Formula	Case	Method	Remark	Quadrupole coupling C_Q of ⁷¹Ga [MHz]
low-density amorphous InGaZnO4 (4.75 g/cm³)	Ga atom (bonded to 4 O; 3.34 Å from the defect) at interstitial H (charge +1; as a hydroxyl; nearest metals Ga at 2.4 Å, Zn at 2.5 Å, Zn at 2.7 Å, Zn at 2.7 Å and Zn at 3.2 Å)	LAK on r²SCAN geometries	such values missed their lab check; a learned potential made the glass	14.4